Simulation summary

Formula & Space group & System & Method & Lattice constant a [Å] & Lattice constant c [Å] & Density [g/cm³] & Mean distance to the nearest neighbour [Å] & Shortest distance from Ti to its first shell of neighbours [Å] & Longest distance from Ti to its first shell of neighbours [Å] \\
\hline
TiTaNbC$_3$ & I4mm & -1.6% biaxial strain in the (001) plane & r²SCAN & 3.087 & 13.38 & 9.319 & 2.177 & 2.183 & 2.217 \\